First-principles data

| Crystal | Space group | Case | Functional | Remark | Result |
|---|---|---|---|---|---|
| bixbyite indium sesquioxide | - | nitrogen substitutional on oxygen (NO), M_tot = 0 μ_B at q = +1, M_tot = 1 μ_B at q = 0 | HISS | one charge is never the lowest (negative U); a lower electronic state was found; one vibration describes it poorly; the host also self-traps holes; from an extrapolated curve; such barriers missed their lab check, and real ones can be far lower | Marcus barrier for valence-band hole capture by the 0 charge state 0.18 eV |
| solid Fe(C8H15N2O)2 (C8H15N2O has SMILES CC([O-])=C(C)N=NC(C)(C)C) | - | molecules packed in space group P21, Z(primitive) = 6 | rev-vdW-DF2 | - | Fe-O bond length (avg.) 1.907 Å; Fe-N bond length (avg.) 1.965 Å; closest approach of hydrogen atoms in different molecules 2.05 Å; shortest intermolecular N···H distance 2.64 Å; shortest intermolecular C···H distance 2.76 Å; shortest intermolecular Fe···C distance 3.68 Å |
| monoclinic gallia | - | zinc–hafnium defect pair (ZnGa–HfGa), lowest-energy configuration for each charge state | DFT (r2SCAN) | not checked against measurements | lowest eigenvalue of the elastic dipole tensor in charge state 0 (positive for lattice expansion) 11.7 eV; middle principal value of the elastic dipole tensor Pij at q = 0 (positive = expands the crystal) 13.3 eV; elastic dipole tensor, max. principal value (q = 0, > 0 for expansion) 13.5 eV |
| Si vacancy with added 3 H near the interface of SiO2 on the polar faces of 4H-SiC | - | depth 0.7 Å in the 4H-SiC, SiO2 on Si-face (0001), interface 1 | DFT (r2SCAN) | one site in one model; not checked against measurements | binding energy (positive if bound) relative to 3 separate atoms of interstitial H 7.0 Å into the 4H-SiC (Fermi level at the CBM of 4H-SiC) 7.50 eV |
| wurtzite GaN | P63mc | W on Ga's site, charge +1, spin 1, about C3v symmetry, nucleus: W with 4 N at 1.98 to 2.03 Å, part of the defect and with the most spin | DD-PBE0 on HSE06 geometries | transition-metal guests' couplings missed their lab check; much of the isotropic part may be the PAW potential's error; the PAW potential made test molecules' isotropic parts too large; the orbital term is left out, and may be large; the isotropic part lacks core polarization | ¹⁸³W isotropic hyperfine coupling constant -134 MHz |
| reaction Co(tmeda)Cl* + AlH3Cl* → CoH(tmeda)Cl* + AlH2Cl* on Al/Co-terminated CoAl(110) | - | tmeda: tetramethylethylenediamine | harmonic transition-state theory on rev-vdW-DF2 | this method missed its lab check on barriers; the program warned about an electronic state; only an estimate, as no saddle converged | log10 of the reverse rate coefficient in s⁻¹ per surface site at 300 °C, for unit coverages of the reacting species 4.8 |
| amorphous In-Ga-Zn-O (In:Ga:Zn = 1:3:2) | - | Zn atom (neighbours O at 1.97, 2.00 and 2.01 Å; nearest metal Ga at 2.65 Å; 1.93 Å from the defect) at an O vacancy with one H 4.2 Å away (charge 0; as H on metal; the missing O was bonded to 2 In and 1 Ga; the metals nearest to the vacant site are Ga at 1.9 Å, Zn at 1.9 Å, Zn at 2.3 Å, In at 3.1 Å and Ga at 3.8 Å) | HSE06 on r2SCAN geometries | a learned potential made the glass; this form is never the stable one in HSE06 | integrated s spin density within the atom's PAW sphere 0.051 electrons; p-orbital spin population in the atom's PAW sphere 0.042 electrons; net spin of d character in the atom's projector augmented-wave sphere 0.005 electrons |
| α-AlF3(01-12) at its sixfold-coordinated site | - | reaction Al* + 3 F* + PMe3(g) → Al vacancy + AlF3(PMe3)(g) at a top Al atom (originally bonded to 6 F), 1.92 nm² slab cell | ωB97M-V//r2SCAN+rVV10 | not checked against measurements | overall ΔE per removed atom 3.99 eV |